First-principles data

Crystal  Case  Functional  Remark  C_Q (e²qQ/h) of ²H [MHz]  Electric field gradient asymmetry parameter
amorphous InGaZnO4 with a low mass density of 5.24 g cm⁻³  H atom (of a hydroxyl; nearest O at 0.978 and 1.82 Å; its O has Zn at 1.97 Å (which has 5 O), In at 2.14 Å (6 O)) at interstitial H (charge -1; as a hydroxyl; nearest metals Zn at 2.5 Å, In at 2.7 Å, In at 2.9 Å, Zn at 3.0 Å and In at 3.4 Å)  r2SCAN  such values missed their lab check, which had only other elements; a learned potential made the glass; the structure isn't a minimum in HSE06; it may ionize in a larger cell; metals trap two of the electrons, and in HSE06 such forms are almost never as stable as charge +1  0.252  0.08